Simulation summary

Formula, Symmetry, Case, Method, Ionization potential [eV]
mercuric iodide, No. 141, "2D sheet, 2 monolayers", r2SCAN+D3(BJ), 6.48